InGaAlTe4 (space group I-4) by HSEsol → theoretical electronic band gap 0.00 eV